| Crystal | Symmetry | Functional | Result |
|---|---|---|---|
| tetragonal Pd₆MnSc | P4/mmm | DFT (r2SCAN) | quadrupole coupling size (Mn) 0.727 MHz; highest NQR line (Mn) 0.218 MHz |
| tetragonal Au₃BaAs | I4mm | DFT (r2SCAN) | density 11.3 g/cm³ |
| CsO2 | C2/m | DFT (r2SCAN) | gap slope with pressure -51.2 meV/GPa; calculated gap slope with log volume 1.02 eV; calculated least direct gap slope with log volume 0.18 eV; log moment slope with log volume 0.04; hydrostatic bulk modulus 20.0 GPa |
| tetragonal Au₂CuV | P4/mmm | DFT (r2SCAN) | states at the Fermi level per eV per atom of its element (V 3d) 0.70; states at the Fermi level per eV per atom of its element (Cu 3d) 0.076; states at the Fermi level per eV per atom of its element (Au 5d) 0.094 |
| hexagonal SnAuTi | P6₃mc | DFT (r2SCAN) | mean Bader basin volume (Ti) 12.9 Å³; mean Bader basin volume (Au) 24.8 Å³; mean Bader basin volume (Sn) 21.3 Å³ |
| tetragonal Al₂SrTe₄ | I422 | r²SCAN with spin–orbit coupling | valence spin splitting 0.00 meV; valence spin splitting coefficient α 0.07 eV Å; conduction spin splitting 0.00 meV |
| monoclinic ZnCu₂La₂ | C2/c | DFT (r2SCAN) | interband ε2 (3 eV) 7.1; interband ε2 (5 eV) 6.1 |
| cubic HgRb₂Te | Fm3̄m | r²SCAN shifted to the HSE06 gap with spin–orbit coupling | refractive index at long wavelengths 2.46; electronic permittivity 6.07; refractive index at 589 nm 3.15; onset of direct absorption at 1 per μm 2.22 eV; calculated onset above band gap 0.00 eV; onset of direct absorption at 10 per μm 2.39 eV |
| Sr2Au3Sn4Bi | P-4m2 | DFT (r2SCAN) | nearest neighbours (Au–Sn) 2.66 Å; nearest neighbours (Sn–Bi) 2.95 Å; nearest neighbours (Sr–Sn) 3.66 Å |
| Ba5Ir2O10 | C2221 | DFT (r2SCAN) | electrons per atom (filled shells, Ba 5p) 5.9; band centre from the valence band top (filled shells, Ba 5p) -11.84 eV; electrons per atom (filled shells, Ir 5d) 6.4; band centre from the valence band top (filled shells, Ir 5d) -4.58 eV; electrons per atom (filled shells, O 2p) 5.1; band centre from the valence band top (filled shells, O 2p) -3.10 eV |
| triclinic Pu₂Li₆O₇ | P1̄ | r²SCAN+U | largest spin moment within a sphere 3.48 μB |
| orthorhombic AgMg₅La₆ | Cmmm | DFT (r2SCAN) | nearest neighbours (La–Ag) 3.36 Å; nearest neighbours (La–Mg) 3.37 Å |
| monoclinic RhScLa₂O₆ | P2₁/c | DFT (r2SCAN) | electrons per atom (filled shells, Rh 4d) 7.3; band centre from the valence band top (filled shells, Rh 4d) -2.32 eV; electrons per atom (filled shells, O 2p) 4.8; band centre from the valence band top (filled shells, O 2p) -3.45 eV |
| tetragonal LaCuCmO₄ | I4mm | DFT (r2SCAN) | calculated band gap with spin-orbit coupling 0.00 eV |
| CaYIn6 | P4/mmm | DFT (r2SCAN) | width of hyperbolic range 0.00 eV; mean interband ε2 from 800 to 2500 nm 51 |
| rhombohedral Cu₃K₂RbP₂ | R3̄m | hybrid DFT (HSE06) | calculated band gap 2.08 eV |
| monoclinic PaGaMnO₅ | C2/c | r²SCAN+U shifted to the HSE06 gap | refractive index at 589 nm (along b) 2.18; refractive index at 589 nm (at 14° from c) 2.24; refractive index at 589 nm (at 23° from a) 2.28 |
| orthorhombic AlCo₂Sc₂ | Immm | DFT (r2SCAN) | volume 15.9 Å³ per atom |
| Tl4CePu3Se8 | R-3m | r²SCAN+rVV10 | formation energy -1.44 eV per atom |
| ScCo6Al5 | Cmmm | DFT (r2SCAN) | volume 12.0 Å³ per atom |
| orthorhombic Ga₃ZrSc | Cmcm | DFT (r2SCAN) | resistivity times mean free path along worst axis 30.5 ×10⁻¹⁶ Ω m² |
| orthorhombic V₂NbTi₂B₆ | Cmmm | DFT (r2SCAN) | interband ε2 (0.5 eV) 61; interband ε2 (0.75 eV) 45; interband ε2 (1 eV) 37; interband ε2 (1.25 eV) 29; interband ε2 (1.5 eV) 27; interband ε2 (2 eV) 22 |
| cubic IrRhSr₆Ba₂ | Fm3̄m | DFT (r2SCAN) | formation energy -0.12 eV per atom |
| tetragonal UYBa₂O₆ | I4/m | r²SCAN+U | electrons per atom (filled shells, U 5f) 2.6; band centre from the valence band top (filled shells, U 5f) -1.61 eV; electrons per atom (filled shells, O 2p) 4.9; band centre from the valence band top (filled shells, O 2p) -2.82 eV |